Calculations on a substitutional nitrogen impurity (N_O) in low-density (4.75 g cm⁻³) amorphous InGaZnO4 (fourfold O site in the pristine host, with Ga at 1.86 Å and Zn at 1.96, 2.00 and 2.07 Å) with HSE06 (relaxed in HSE06) (remark: a learned potential made the glass; not checked against measurements, and a related check on crystals missed; one site in one model) yield an effective correlation energy U of 0.43 eV.
Calculations on a Si vacancy near the SiO2/4H-SiC interface, with SiO2 on both polar faces (SiO2 on Si-face 4H-SiC(0001), interface 1, 3.2 Å deep in the 4H-SiC, site with 4 C neighbours) with HISS (remark: one site in one model; the same calculation in HSE06 missed its lab check) yield an effective correlation energy U (charge -2) of 0.49 eV and an effective correlation energy U (charge -3) of 0.61 eV.